Simulation summary

r2SCAN + spin-orbit coupling predicts that LiInTeSe [I212121] has a spin-orbit split-off energy of 0.64 eV, a spin-orbit-induced spin splitting in the valence band of 0.00 meV, a coefficient α of the SOC-induced valence-band spin splitting of 0.11 eV Å, a conduction band spin-splitting energy of 0.00 meV and a spin-splitting coefficient α for conduction electrons of 0.07 eV Å.
r2SCAN gives InGeIrO6 [P-31c] a number of electrons in occupied 4p states per Ge atom of 0.9, a germanium 4p band centre (filled states only, valence band top at zero) of -5.90 eV, a number of electrons in occupied 5d states per Ir atom of 6.4, an iridium 5d band centre (filled states only, valence band top at zero) of -4.15 eV, a number of electrons in occupied 2p states per O atom of 4.9 and an oxygen 2p band centre (filled states only, valence band top at zero) of -4.09 eV.
r2SCAN+rVV10 gives rhombohedral K3PbIn3Br8 (potassium lead indium bromide) [R-3m, No. 166] a volume of 37.4 A^3/atom.
r2SCAN gives CaPt2In7 [I4/mmm] a Ca 3d PDOS at E_F (states/eV/Ca atom) of 0.55, a Pt 5d PDOS at E_F (states/eV/Pt atom) of 0.23, an In 5s PDOS at E_F (states/eV/In atom) of 0.073 and an In 5p PDOS at E_F (states/eV/In atom) of 0.41.
r2SCAN gives orthorhombic Y-Rh-Pt compound Y2RhPt [Amm2, No. 38] an ε_2^inter(0.5 eV) of 35, an ε_2^inter(0.75 eV) of 22, an ε_2^inter(1 eV) of 20, an ε_2^inter(1.25 eV) of 27, an ε_2^inter(1.5 eV) of 27 and an ε_2^inter(2 eV) of 22.
r2SCAN+rVV10 shifted to the HSE06 gap predicts that monoclinic KTlOsCl6 (potassium thallium osmium chloride) [C2, No. 5] has a RI (long-wavelength limit) of 1.99, an ε_∞ of 3.97, a refractive index n (λ = 589 nm) of 2.05, a birefringence Δn at long wavelengths of 0.068, a birefringence (λ = 589 nm) of 0.313 and a photon energy at which the direct absorption coefficient reaches 1 μm⁻¹ of 1.58 eV.
HSE06 gives IrGeAs [P21/c] a calculated direct band gap of 0.65 eV, a calculated SOC-corrected band gap of 0.32 eV and a calculated spin-orbit-corrected direct band-gap energy of 0.72 eV.
HSE06 gives USbN [P4/nmm] a calculated bandgap of 0.00 eV.